Computed values

* amorphous As2Se3, reaction Se-Se + H2O → Se-OH + H-Se of one molecule with one Se-Se bond, at one 2.36 Å bond picked for a low product, with the attacked Se bonded to 1 Se and 1 As, and the leaving Se to 1 Se and 1 As at an angle of 108° to the bond, with the molecule beside it, before it reacts: r2SCAN+rVV10 (remark: a learned potential made the glass) net Bader charge of the selenium atom under attack -0.20 e, Bader charge q(Se) of the leaving atom -0.16 e, Bader charge of the molecule-derived O -1.25 e, Bader charge q(H) of the transferred atom 0.60 e
* AlN(0001) surface with three F atoms per four surface Al atoms, Br atom (bonded to Al of the surface; accepting an H bond from F) of reacted HBr (split into Br (on Al) and H (on F)), adsorbate coverage of 1.00 per nm²: r2SCAN+rVV10 (remark: the slab has an unscreened polarization field; other products may be lower) bromine–aluminum bond distance to the surface 2.38 Å, H-bond distance as acceptor, measured to the H on the donor F 1.84 Å, height h above the top non-H atom of the adsorbate-free slab 0.6 Å
* rupture of the Si–Si bond in SiF$_{3}$-SiH$_{3}$ (a cluster representing silicon) by hydrolysis in aqueous medium with H$_{3}$PO$_{4}$ as promoter, plus 3 explicit H2O, etchant conc. 1 M, proceeding associatively: r2SCAN-D4/SMD//B3LYP-D4 (remark: this method missed its lab check) ΔG$_{RC}$ relative to isolated reactants (T = 25 °C) 15.7 kJ/mol, free energy of activation from the separated reactants to the first transition state at 25 °C (Si–O bond formation with 2 hydrogen transfers) 33.5 kJ/mol, free energy ΔG of the reaction intermediate referenced to infinitely separated reactants (adduct, 25 °C) 12.2 kJ/mol, relative Gibbs energy of TS2 at 25 °C (Si-Si bond cleavage and 2 H transfers, separated reactants = 0) 105.2 kJ/mol, ΔG(separated reactants → product complex) at 25 °C -86.5 kJ/mol
* a-InGaZnO (In:Ga:Zn = 2:3:1), O atom (neighbours Ga at 1.89 Å (which has 4 O), In at 2.21 Å (4 O), In at 2.30 Å (6 O), In at 2.35 Å (4 O); 2.48 Å from the defect) at an O vacancy holding two H (charge 0; as two H on metals; the missing O was bonded to 1 In and 2 Ga; nearest metals Ga at 2.0 Å, In at 2.1 Å, Ga at 2.5 Å, In at 3.0 Å and Ga at 3.4 Å): r2SCAN ΔSCF (remark: not checked against measurements; a learned potential made the glass) E$_{B}$(O 1s) − ⟨E$_{B}$(O 1s, defect-free film)⟩ 0.02 eV
* amorphous SiO$_{2}$ with an amorphous Al$_{2}$O$_{3}$ overlayer, interstitial O (charge +1; spin moment 1 μB; 0.1 Å into the amorphous Al2O3 from the interface; nearest its centre are O at 0.0 Å, O at 1.3 Å and Al at 1.8 Å) in a stack: PBEsol on HSE06 geometries (remark: atoms' shifts narrowly missed their lab check; one small model of the interface; a lower structure may be missing) defect-induced initial-state O 1s binding-energy shift for one atom 2.8 Å from the defect center (lower-valued of 2 site types at that distance) 0.26 eV, initial-state ΔBE(O 1s) due to the defect (avg. of 2 atoms, higher ΔBE of 2 site types 2.8 Å from defect center) 0.60 eV, change in initial-state O 1s binding energy caused by the defect at one atom 2.9 Å from its centre 0.54 eV, change in initial-state O 1s binding energy caused by the defect at one atom 3.0 Å from its centre 0.56 eV, change in initial-state Al 2p binding energy caused by the defect at one atom 3.0 Å from its centre 0.69 eV, defect-induced Si 2p core-level binding energy shift (initial-state approximation, mean of 2 atoms at 3.3 Å from the defect centre) 0.58 eV
* reaction Al(CH3)2(Cp)* → Al(CH3)(Cp)* + CH3* on Al-terminated Ni2Al3(10-11): harmonic transition-state theory on rev-vdW-DF2 (remark: this method missed its lab check on barriers; an adsorbate's ring lies on the surface, and has nearly left its metal) log10 k$_{f}$(200 °C) in s⁻¹ 8.4, log10 k$_{f}$(300 °C) in s⁻¹ 9.5, log10 k$_{f}$(400 °C) in s⁻¹ 10.4
* a-InGaZnO (In:Ga:Zn = 5:1:3), O atom (bonded to 2 In and 2 Zn; 3.70 Å from the defect) at interstitial H (charge +1; as a hydroxyl; nearest metals In at 2.6 Å, In at 2.6 Å, In at 2.7 Å, In at 2.7 Å and In at 2.8 Å): r2SCAN meta-GGA (remark: not checked against measurements; a learned potential made the glass; without the cell's charged background, about 0.2 eV higher per unit of positive charge; with the core hole its sign may differ) initial-state O 1s core-level shift (CLS) from the mean O binding energy in the defect-free film -0.01 eV, defect-induced initial-state shift in the O 1s binding energy of the same atom 0.04 eV
* amorphous In-Zn oxide (In:Zn = 5:1), O atom (bonded to 3 In; 3.34 Å from the defect) at interstitial H (charge +1; as a hydroxyl; nearest metals In at 2.6 Å, In at 2.7 Å, In at 2.8 Å, In at 2.9 Å and In at 3.0 Å): r2SCAN meta-GGA (remark: such values missed their lab check; a learned potential made the glass) C_Q (e²qQ/h) of ¹⁷O 5.63 MHz, asymmetry η$_{Q}$ of the quadrupole coupling tensor 0.54
* a 5-layer stack of MoS2 in AbA BcB CaC BcB CaC stacking, sites lettered from the bottom, anions in capitals: optB86b-vdW (remark: not checked against measurements; this method probably binds layers somewhat too strongly) interlayer E$_{bind}$ (per interface) 25.23 meV/Å^2
* beta-Si3N4 in P63/m, Al on Si's site next to Mg on Si's site, charge 0, spin 1/2, about C1 symmetry, nucleus: N with 2 Si at 1.63 to 1.66 Å and 1 Mg at 1.92 Å, 3.07 Å from the atom with the most spin: HSE06 hybrid DFT smallest-magnitude principal value of the ¹⁴N hyperfine tensor 0.88 MHz, principal component of A(¹⁴N) with the second-largest magnitude 0.97 MHz, principal ¹⁴N hyperfine coupling constant of largest magnitude 6.07 MHz, core-polarization contribution to the ¹⁴N isotropic hyperfine coupling constant -1.60 MHz
* cubic diamond (carbon), Br$_{C}$, defect charge of +1: HSE06 (partly with r2SCAN force constants) + T-matrix (remark: not checked against measurements; from a small supercell, whose images affect the defect strongly; the force constants are rough) f$_{res}$,min from the phonon scattering phase shifts, sharp or broad resonance 7.6 THz
* GaAs (gallium arsenide), Sn$_{Ga}$–V$_{Ga}$ center, spin-polarized, total moment 1 μB at charge state -1 and 0 μB at charge state -2: r2SCAN meta-GGA (remark: depends on the cell's size; such energies were too low in their lab check) vertical photoluminescence energy for electron capture at charge -1 0.47 eV, E$_{abs}$ for electron photoemission to the conduction band from q = -2 (vertical) 0.66 eV, vertical emission energy for recombination of a valence band hole with the defect in charge state -2 0.30 eV, vertical photoionisation energy for hole release from charge state -1 0.49 eV
* Cu (copper) in Fm$\bar{3}$m, substitutional Ni-S pair (both on Cu sites), 108 atoms in the defect-free supercell: RPBE on rescaled r2SCAN geometries (remark: the same calculation in r2SCAN missed its lab check on indium's pairs in Cu and Ag) binding energy of the lowest-energy configuration found (positive = attractive) 0.118 eV
* a-InGaZnO (In:Ga:Zn = 3:1:1), O atom (bonded to 3 In and 1 Zn; 3.89 Å from the defect) at interstitial H (charge -1; as H on metal; nearest metals Zn at 1.7 Å, In at 1.8 Å, Zn at 2.8 Å, Ga at 3.1 Å and In at 3.2 Å): r2SCAN meta-GGA (remark: not checked against measurements; a learned potential made the glass; usually not the lowest form at this charge; without the cell's charged background, about 0.2 eV higher per unit of positive charge; with the core hole its sign may differ) initial-state O 1s core-level shift (CLS) from the mean O binding energy in the defect-free film -0.24 eV, defect-induced initial-state shift in the O 1s binding energy of the same atom -0.13 eV
* O vacancy with added F near the interface of monoclinic HfO$_{2}$(001) on amorphous SiO$_{2}$, 2.0 Å deep in a-SiO$_{2}$, measured from interface 1: HSE06 hybrid DFT (remark: one site in one model; a nearby site is lower; a lower state of another sort isn't counted; not checked against measurements) binding energy (positive if bound) relative to a free F atom (Fermi level at the CBM of monoclinic HfO2) 7.00 eV
* an α-In2Se3-type monolayer of GaInSe2Te (Se-Ga-Te-In-Se from the bottom), the polar form is the one with its fourfold metal below, uniform polarization reversal at fixed lattice: r2SCAN+rVV10 (remark: not checked against measurements; rough, as the gap is nearly or fully closed; the gap closes away from the polar form, so it's sensitive to the k-mesh) polar-to-reversed switching barrier 293.02 meV per 5-atom cell, barrier for switching back from the reversed form 3.64 meV per 5-atom cell